copper containing trace hafnium at 480 °C under an applied +1.5 GPa by LDA (remark: positive pressure is hydrostatic tension) => exchange barrier 0.305 eV, solute's relaxation volume 10.6 Å³, attempt frequency 3.88 THz, log10 of the solute's D in cm²/s -13.50
Zr in Al at 520 °C and +1 GPa by PBEsol (remark: positive pressure is hydrostatic tension) => exchange barrier 1.04 eV, attempt frequency 5.48 THz
copper containing trace antimony at 380 °C under an applied −0.8 GPa by PBEsol (remark: positive pressure is hydrostatic tension) => exchange barrier 0.457 eV, solute's relaxation volume 10.9 Å³, attempt frequency 3.22 THz